Computed values

Formula  Space group  Case  Functional  Remark  Result
Ti5Mn4Cu  No. 123  -  WC  doubtful  calculated bandgap 0.00 eV
W3GeSi5  Fmm2  -  r²SCAN+D3(BJ)  -  average DOS within approximately ±0.4 eV of the Fermi level 0.111 states/eV per atom
BaScAs  No. 129  -  HISS  -  average DOS within approximately ±0.2 eV of the Fermi level 0.312 states/eV per atom
TiAu3Zn3  R-3  -  DFT (LDA)  -  total magnetic moment per atom 0.00 μ_B/atom
TiMo8  No. 12  -  MACE-MPA-0 (machine-learned potential)  -  heat of formation -0.09 eV per atom
Cu4Cd2Si2Te3Se5  No. 8  -  DFT (r2SCAN)  -  mixing energy relative to Cu2CdSiTe4 and Cu2CdSiSe4 in the Aem2 structure 12.87 meV per atom
Na3Sr3P2Sb  P31m  -  HSEsol  -  calculated largest spacing between adjacent energy levels near the Fermi level 1.534 eV; calculated ε(lowest unoccupied) − ε(highest occupied) 1.534 eV
Na2Nb2Se3S  No. 156  -  hybrid DFT (HSE06)  doubtful: it includes the strain energy of another functional's geometry  heat of formation -1.22 eV per atom
(11-20)-oriented RbPdF6 surface  No. 166  7.7 Å slab  r²SCAN+rVV10  -  average DOS within approximately ±0.2 eV of the Fermi level 1.441 states/eV per atom
Ti3Pd4In2  No. 164  -  DFT (r2SCAN)  -  unit-cell edge length a 4.495 angstrom; lattice constant c 8.500 angstrom; theoretical density 8.920 g/cm^3; average nearest-neighbor distance ⟨dNN⟩ 2.718 angstrom; shortest interatomic distance 2.714 angstrom
(100)-oriented CrIr surface  No. 65  8.6 Å slab  DFT (PBEsol)  -  average DOS within approximately ±0.2 eV of the Fermi level 1.170 states/eV per atom; spin polarization ratio near the Fermi energy -0.74 %; maximum spin magnetic moment on a single atom 1.285 Bohr magnetons
mullite-type Bi2Al4O9  -  Ru-for-Bi substitution, 1/4 substitution  LDA+SOC  -  total spin moment ms of the cell 0.915 Bohr magnetons; maximum spin magnetic moment on a single atom 0.650 Bohr magnetons; maximum absolute local orbital moment 0.519 Bohr magnetons
Ni3Si  No. 221  Au-for-Si substitution, 1/8 substitution  hybrid DFT (HSE06)  -  energy of substitution 3.49 eV
Sc6PdSi2  P31m  neutral Sc vacancy (11-fold site), 27-atom cell, from the pure elements  N12  doubtful: it includes the strain energy of another functional's geometry  formation energy 2.64 eV
(100)-oriented CeCu2Si2 surface  No. 139  8.1 Å slab  MS-PBEl  -  average DOS within approximately ±0.2 eV of the Fermi level 1.448 states/eV per atom
TaRu6Al5  No. 12  -  HSEsol  -  average DOS within approximately ±0.4 eV of the Fermi level 0.473 states/eV per atom
(001)-oriented SrFeN2 surface  No. 14  12.3 Å slab  DFT (LDA)  doubtful: it includes the strain energy of another functional's geometry  γ_surf 1.26 J m-2
Mo2Re2S7Se  No. 6  neutral missing S atom (site 1 of 7), 24-atom supercell, referenced to the pure elements  r²SCAN+D3(BJ)-ATM  -  formation energy 1.72 eV
Mn2GeO4  Pbam  (010) surface, 9.3 Å film  r²SCAN+rVV10  not the ground state; doubtful: the result may have an error that comes from the set-up or the analysis  maximum spin magnetic moment on a single atom 4.317 Bohr magnetons
(10-11)-oriented Co7Pt6 surface  No. 166  4.0 Å slab  PBEsol+SOC  -  workfunction 5.12 eV
(11-20)-oriented PdAuSnSb surface  No. 156  6.3 Å slab  r²SCAN+SOC  -  average DOS within approximately ±0.2 eV of the Fermi level 0.595 states/eV per atom
Hf2WSi2  P4/mbm  -  DFT (PBEsol)  -  elastic constant C33 276.2 GPa; elastic constant C44 152.6 GPa; ν (Hill average) 0.228; polycrystalline longitudinal sound velocity 5.455 km s⁻¹; transverse sound velocity vt of the polycrystalline aggregate 3.239 km s⁻¹; Debye temperature from elastic constants 421.4 K
CdHg2S2Se  No. 36  -  DFT (PBEsol)  -  heat of formation -0.33 eV per atom
Ir5Rh4Co  No. 123  -  PET-OMat-S (machine-learned potential)  -  softest optical mode frequency at q = 0 (negative if unstable) 57.85 cm^-1
(11-20)-oriented SrBiO3 surface  No. 148  9.1 Å slab  hybrid DFT (HSE06)  -  average nearest-neighbor distance ⟨dNN⟩ 2.145 angstrom; geometric slab thickness excluding atomic radii 7.863 angstrom; shortest interatomic distance 2.004 angstrom
VPt4Pd2  No. 12  -  DFT (PBEsol)  -  bulk modulus B 263 GPa
Ti8SnGeN4O2  No. 44  -  DFT (PBEsol)  -  average DOS within approximately ±0.4 eV of the Fermi level 0.502 states/eV per atom; GH 108.1 GPa; Hill Young's modulus EH 274.8 GPa; ω_max(Γ) of the simulation cell 656.9 cm^-1; mixing energy relative to Ti4SnN2O and Ti4GeN2O in the P-6m2 structure 3.794 meV per atom; ν (Hill average) 0.271
CsKSb3  No. 69  -  DFT (r2SCAN)  -  unit-cell edge length a 9.234 angstrom; lattice constant b 10.94 angstrom; lattice constant c 17.72 angstrom
Mg2Ga  P-62m  (10-10) surface, 14.0 Å film  DFT (r2SCAN)  -  average DOS within approximately ±0.2 eV of the Fermi level 0.369 states/eV per atom
Ba3SrTa2O9  P-3m1  Y substituting for Ta, 1 in 4  r²SCAN+rVV10  -  energy of substitution 4.90 eV
SrCo4O8  R-3m  neutral Co interstitial, 26-atom cell, from the pure elements  DFT (r2SCAN)  -  formation energy -0.43 eV
Yb5Sn3  No. 140  neutral missing Sn atom (10-fold site), 32-atom simulation cell, Sn-rich chemical potentials  PET-OMat-S (machine-learned potential)  doubtful: it relaxed to a cell whose proportions differ from the given one's by over 8%  formation energy 3.65 eV